Ag2Cu2In (R-3m) by HSE06 → calculated band gap E_g 0.00 eV
LaN2 (C2/c), (010) surface, 6.1 Å film by HSE06 → calculated band gap E_g 0.00 eV
(010)-oriented Mg3ZnO4 surface (Cm), 4.9 Å thick film by HISS → calculated band gap E_g 4.80 eV
(110)-oriented ScAgZn2 surface (F-43m), 11.3 Å thick film by LDA → calculated band gap E_g 0.00 eV
(010)-oriented Sc2BiSbO8 surface (Cmmm), 3.5 Å thick film by HSE06 → calculated band gap E_g 2.52 eV
2H-YCuO2 (P63/mmc) by HSE06 → calculated band gap E_g 3.99 eV; vs measured: YCuO2 (phase not stated): optical gap 3.5 eV
Ti3Cu2AgS8 (R-3m) by HSE06 → calculated band gap E_g 0.00 eV
(110)-oriented half-Heusler lithium zinc arsenide surface (F-43m), 16.6 Å thick film by HISS+SOC → calculated band gap E_g 1.82 eV; vs measured: bulk LiZnAs (F-43m): band gap 1.5 eV (direct)
(101)-oriented V8Cr surface (I4/mmm), 8.4 Å thick film by HSE06 → calculated band gap E_g 0.00 eV
Zn3Al (R-3m), (11-20) surface, 4.2 Å film by PBEsol → calculated band gap E_g 0.00 eV
Ta2WN3 (P-6m2) by HSE06 → calculated band gap E_g 0.00 eV
La3Ti2N6 (I4/mmm) by HSE06 → calculated band gap E_g 0.00 eV
(110)-oriented MgSc2Zn surface (P4mm), 6.6 Å thick film by HSEsol → calculated band gap E_g 0.00 eV
Sn2SSe3 (R-3m), free-standing 2D crystal, 2-layer stack by MS-B86bl → calculated band gap E_g 0.91 eV
Pt3Cu4Sn (P-1) by HSE06 → calculated band gap E_g 0.00 eV
(100)-oriented Nb2WSi2 surface (P4/mbm), 9.8 Å thick film by HSE12s → calculated band gap E_g 0.00 eV
La2AlSi, (110) film, about 10 Å thick (on the ordered crystal's own axes), with Y for the outermost La by HSE12s → calculated band gap E_g 0.00 eV
K2PbMo2O8 (R-3m) by evGW@r²SCAN → calculated band gap E_g 6.31 eV
LiLuTe2 (P-3m1) by r²SCAN+D3(BJ)-ATM → calculated band gap E_g 1.30 eV
SnSbO2Cl (Cmcm) by HSE06 → calculated band gap E_g 2.35 eV
VRh3 (Pm-3m), (111) surface, 8.7 Å film by HSE06 → calculated band gap E_g 0.00 eV
Mg2C3 (magnesium sesquicarbide) (C2/m), (010) slab, 11.6 Å thick film by N12 → calculated band gap E_g 1.73 eV
Sc3Pd2Ni (P-3m1) by HSE06 → calculated band gap E_g 0.00 eV
Ru2RhPt (P4mm) by r²SCAN → calculated band gap E_g 0.00 eV
(100)-oriented LaAu2ZnGa surface (I-4m2), 6.5 Å thick film by r²SCAN → calculated band gap E_g 0.00 eV
(100)-oriented YZrBi surface (I4/mmm), 6.4 Å thick film by HSE06 → calculated band gap E_g 0.00 eV
Ir8Te9S3 (P1) by HSE06 → calculated band gap E_g 0.37 eV
TaPd8 (I4/mmm) by v2-sregTM → calculated band gap E_g 0.00 eV
KLi2LuSb2 (P-3m1), (11-20) surface, 11.5 Å film by HSEsol → calculated band gap E_g 1.24 eV
Ba2CaAl2P4 (C2/m) by HSE06 → calculated band gap E_g 1.07 eV
PdAgZn2 (Fm-3m) by HISS → calculated band gap E_g 0.00 eV
(101)-oriented Ca2Rh surface (I4/mcm), 11.5 Å thick film by r²SCAN+SOC → calculated band gap E_g 0.00 eV